Computed values

Calculations on a neutral Al vacancy defect (Vac_Al) (next to 1 As and 3 P) in GaAl₃P₃As (space group Cm, #8) (32-atom cell) with PBEsol yield a calculated widest gap near the Fermi level of 1.252 eV and a calculated gap between filled and empty levels of 0.000 eV.
With r²SCAN, we obtain for Hf substituting for Ca (next to 3 Ga, 7 In and 3 Pt) in Ca2Pt2In3Ga (space group Cm) (1 in 8) a lattice constant a of 10.39 Å, a lattice constant b of 4.385 Å, a lattice constant c of 7.511 Å, a mean distance from the doped site to its 13 nearest neighbours of 3.221 Å and a change in volume per atom of -1.750 %.
Calculations on a sheet of Pt2S3Se (space group C2/m) (1 layer) with HSE06+D3 yield a cleavage energy of 0.28 J/m².
With PET-OMat-S (machine-learned potential), we obtain for a neutral Se vacancy defect (Vac_Se) (site 4 of 4) in TaPt₃S₄Se₄ (space group P3m1, #156) (36-atom cell, from the pure elements) (remark: doubtful: it includes the strain energy of another functional's geometry) a formation energy of 1.28 eV.
Calculations on MnCo₅Ga₄ (space group P4/mmm, #123) with HSE06 yield a density of states within about 0.2 eV of the Fermi level of 0.361 states/eV per atom, a spin polarisation near the Fermi level of -18.89 % and a largest spin moment on one atom of 3.533 μB.
With HSE06, we obtain for neutral antisite Se on the Ta sublattice (Se_Ta) (next to 6 Se) in TaWSe₃Te (space group P3m1, #156) (36-atom cell) (remark: doubtful: the cells may differ in a second way, such as a distortion that only some of them made, so their differences needn't come from the stated change) a density of states within about 0.4 eV of the Fermi level of 0.152 states/eV per atom.
With LDA, we obtain for the (010) surface of In2Ga3P4As (space group Cm) (8.0 Å film) an electron affinity of 4.25 eV.
With r²SCAN, we obtain for the (010) surface of Cs2TlAs (space group Amm2) (11.2 Å film) a surface energy of 0.26 J/m².
Calculations on Ag substituting for Si in TiSi2 (space group P3212) (1 in 18) with PET-OMat-S (machine-learned potential) yield a substitution energy of 1.84 eV.
With PBEsol, we obtain for a (010) film of LuNi (about 8 Å thick, with Sc for the outermost Lu) a density of states within about 0.2 eV of the Fermi level of 0.812 states/eV per atom.
Calculations on In substituting for Mo in TiMoS2Te2 (space group P-6m2) (1 in 4) with PBEsol yield a density of states within about 0.4 eV of the Fermi level of 0.560 states/eV per atom, a net spin moment of the cell of 0.000 μB and a largest spin moment on one atom of 0.000 μB.
With r²SCAN, we obtain for a neutral Ti-on-Cr antisite in Ti2Cr2C3N (space group R-3m) (32-atom cell, from the pure elements) (remark: doubtful: the cells may be in different spin or electronic states, so their differences needn't come from the stated change) a formation energy of -2.51 eV.
Calculations on the SnGe₄Si(010) surface (space group Cm, #8) (8.2 Å film, hydrogen-capped) with PBEsol+D3 yield an ionization energy of 4.36 eV.
Calculations on SrRh2Zn (space group R-3m) with vdW-DF2 yield a density of states within about 0.2 eV of the Fermi level of 0.774 states/eV per atom and a mean Fermi velocity of 2.068 10⁵ m/s.
With LDA, we obtain for a sheet of ZrSnTe4 (space group Cmc21) (2 layers) an electron affinity of 4.27 eV.
With HISS, we obtain for the BaAgSi(112̄0) surface (space group P6₃/mmc, #194) (4.4 Å film) a density of states within about 0.2 eV of the Fermi level of 0.619 states/eV per atom.